Compound & Symmetry & Functional & Remark & Result \\
\hline
AlFe₄GeSi₃ & No. 99 & r²SCAN & - & formation energy -0.20 eV per atom \\
Ag₂O₄RuZn & No. 12 & r²SCAN & - & density 7.29 g/cm³; energy above competing phases 14 meV/atom; cohesive energy 4.01 eV/atom \\
CoPd2ZrO6 & P-1 & r²SCAN & - & calculated band gap 0.11 eV \\
CoMn₃Sb₅ & No. 12 & r2SCAN+rVV10 & - & density 7.42 g/cm³; energy above competing phases 98 meV/atom; cohesive energy 3.37 eV/atom; states at Fermi level 0.39 per eV per atom \\
Cr6Ga3CN2 & P63/mcm & r²SCAN & - & density 6.66 g/cm³; cohesive energy 4.23 eV/atom; states at Fermi level 0.536 per eV per atom \\
InMnPt₂ & No. 139 & r²SCAN & - & magnetic moment 1.10 μB per atom \\
BaB₄O₇ (barium tetraborate) & No. 31 & r²SCAN & - & volume 8.9 Å³ per atom \\
Mg2HfAs & P3 & r2SCAN+rVV10 & - & volume 21.4 Å³ per atom \\
MgAl3GeN5 & P21 & r²SCAN & - & formation energy -1.26 eV per atom \\
Al₂O₅V & No. 63 & r2SCAN+U & the magnetic order is undecided & largest atomic moment 0.79 μB; magnetisation 0.15 T; lead of parallel spins over the best other order 0.0 meV per magnetic atom \\
(114)-oriented NiPd₂Zn surface & No. 139 & r²SCAN & - & surface energy 1.56 J/m² \\
MoPtS₄ & No. 194 & r2SCAN+rVV10 & - & density 6.12 g/cm³; energy above competing phases 85 meV/atom; cohesive energy 4.70 eV/atom \\